Calculated properties

DD-PBE0 predicts that amorphous Ga2O3 after uptake of one water molecule (molecular, or dissociative to give two OH) (E_F = E_CBM, with H2O(g) as reference) (remark: a learned potential made the glass; not checked against measurements, and a related check on crystals missed; without dispersion) has a site-to-site scatter (1σ) of the formation energy next to voids, q = 0, two hydroxyls of 0.51 eV and a spread (standard deviation) of the formation energy across near-void sites, charge state 0, as a whole molecule of 0.44 eV.